formula, space group, system, method, remark, result, experiment
tetragonal InCuMg, I4mm, -, DFT-LDA, -, calculated band gap 0.00 eV, -
rhombohedral NiPt, R-3m, -, HSE, -, volume 13.6 Å³ per atom, -
monoclinic Ga2PdS4, C2/m, -, MN12-SX, -, calculated band gap 0.00 eV, -
Y2ScAlO6, R-3, -, EV93, -, mean electron effective mass 1.15 electron masses, -
tetragonal Ni2Nb2Y, I4/mmm, -, HSE, -, density of states within about 0.2 eV of the Fermi level 1.042 states/eV per atom, -
rhombohedral Zn2CdCaTe4, R3m, -, r2SCAN-L, -, mean electron effective mass 0.13 electron masses, -
rhombohedral Zn4Mg3S5Se2, R3m, strained +2.4% in shear between [0001] and [11-20], r²SCAN, -, energy relative to the unstrained cell 0.763 meV/atom; shear stress 0.466 GPa, -
hexagonal Ti3AsN, P6_3/mmc, -, GGA-PBEsol, -, lowest optical phonon at the zone centre (negative if imaginary) -122.9 cm⁻¹, -
Ba2CuAgO8, P1, -, MS0, doubtful, hole mass (harmonic mean over directions) 2.710 m_e, -
Ti2TaRh, P4/mmm, -, HSE, -, bulk modulus 187 GPa, -
tetragonal AlIn4CuTe8, P-42m, -, PET-OMat-S (machine-learned potential), -, formation energy -0.34 eV per atom, -
InPO4, Cmcm, on the lattice of BiPO4, GW (G₀W₀@PBEsol), -, calculated band gap 2.40 eV, "unstrained InPO4 (orthorhombic, Cmcm): band gap 4.5 eV"